Calculated properties

GaP3N6 (space group Pna21) / r2SCAN+rVV10 / density 3.71 g/cm³ / energy above competing phases -55 meV/atom / cohesive energy 4.81 eV/atom
Cu5GaO3S (space group I4/mmm) / r2SCAN+rVV10 / formation energy -0.55 eV per atom
AuSb2O6 (space group P-1) / r2SCAN+rVV10 / largest atomic moment 0.32 μB / magnetisation 0.00 T / size of the spin polarisation at Fermi level 0.00 % / lead of parallel spins over the best other order -14.9 meV per magnetic atom
Ti6MnGe (space group P-4m2) / r²SCAN (remark: the magnetic order is undecided) / magnetic moment 0.23 μB per atom
IrAg (space group R-3m) / r²SCAN / magnetic moment 0.00 μB per atom
GeSi2O2 (space group C2) / r²SCAN / density 3.11 g/cm³ / energy above competing phases 69 meV/atom / cohesive energy 5.52 eV/atom
Ag3ScO3 (space group I4132) / the learned potential PET-MAD, at its own relaxed structure and not DFT's / volume in a learned potential, at its own relaxed structure 12.95 Å³ per atom / formation energy in a learned potential, at its own relaxed structures -1.372 eV per atom / energy above rivals in a learned potential, at its own relaxed structures 130 meV per atom
Mo2Si (space group I4/mcm), (332) surface / r²SCAN / surface energy 2.55 J/m²
Ba2Sb (space group I4/mmm) / the RPA on formation and cohesion (on r2SCAN's orbitals) / cohesive energy by the RPA 3.09 eV per atom / formation energy by the RPA -0.98 eV per atom
ScHf2TiFe4Sn4 (space group Pm) / r²SCAN / shear modulus 56 GPa / Young's modulus 142 GPa
NaLaMgWO6 (space group F-43m) / r²SCAN / magnetic moment 0.00 μB per atom
Zn2ScAlS5 (space group R3m), (11-20) surface / r2SCAN+rVV10 / surface energy 0.70 J/m²
MgCuAl4 (space group Cmcm) / r²SCAN / formation energy -0.08 eV per atom
HfZr2Se4 (space group Pnnm), start: HSE06 / G0W0 from HSE06 with spin-orbit coupling / margin of the class by G0W0 0.36 eV / inversion energy by G0W0 (negative if inverted) -0.92 eV / lasting inversion energy by G0W0 -0.36 eV
baria (space group P-43m) / r²SCAN / bulk modulus 22 GPa; vs experiment: BaO (rock salt, Fm-3m): bulk modulus 73.97 GPa (296 K, adiabatic, Hill average of single-crystal constants, ultrasonic pulse)
chalcopyrite ZnGeSb2 (space group I-42d) / r2SCAN+rVV10 / density 5.64 g/cm³ / energy above competing phases 14 meV/atom / cohesive energy 2.85 eV/atom
Fe5B3 (space group I4/mcm), (103) slab / r²SCAN / surface energy 2.73 J/m²
Ba3SeO6 (space group R-3) / r²SCAN / formation energy -2.23 eV per atom
AgAuO2H2 (space group P1) / r2SCAN+rVV10 / density 8.12 g/cm³ / energy above competing phases 34 meV/atom / cohesive energy 3.49 eV/atom / states at Fermi level 0.05 per eV per atom
MgZn2GaN3 (space group R3m) / r²SCAN / shear modulus 81 GPa / Young's modulus 205 GPa
InSiPS2 (space group P3m1) / r2SCAN+rVV10 / formation energy -0.52 eV per atom
GeTeSe4 (space group P21/m) / r2SCAN+rVV10 / calculated least direct gap 0.08 eV
NiAl3Ge3 (space group P3m1) / r²SCAN / magnetic moment 0.00 μB per atom
ZnSbCl7 (space group C2/m) / r2SCAN+rVV10 / density 3.22 g/cm³ / energy above competing phases -1 meV/atom / cohesive energy 2.60 eV/atom
TaNb2C3 (space group R3m) / r²SCAN / volume 11.2 Å³ per atom
NbVS3 (space group P6322) / r2SCAN+rVV10 (remark: the magnetic order is undecided) / largest atomic moment 1.81 μB / magnetisation 0.00 T / lead of parallel spins over the best other order -104 meV per magnetic atom
MgGa2GeN4 (space group Pnma) / r²SCAN / formation energy -0.66 eV per atom
Y2AgIn2 (space group C2/m) / r²SCAN / density 6.70 g/cm³ / energy above competing phases 22 meV/atom / cohesive energy 3.72 eV/atom / states at Fermi level 0.52 per eV per atom
Ba2V3(BF4)F18 (space group R3), start: r²SCAN / GW (G0W0 from r2SCAN) / calculated band gap 8.04 eV
BaTaNS2 (space group P4mm) / r2SCAN+rVV10 / volume 20.5 Å³ per atom
V2IrB (space group Cmcm) / PBEsol / formation energy -0.51 eV per atom
Mg3Fe2CuGe3 (space group P4/nmm) / r²SCAN / formation energy -0.17 eV per atom